| compound | symmetry | theory | result |
|---|---|---|---|
| rhombohedral K3Tb3PaS8 | R-3m | r2SCAN+rVV10 | absolute local spin moment on Pa with SOC included and 4f moments omitted 0.87 μB; total m_s (with SOC, excl. 4f) 0.95 μB per formula unit |
| ErCoSn | Pnma | DFT (r2SCAN) | absolute local spin moment on Co with SOC included and 4f moments omitted 1.57 μB |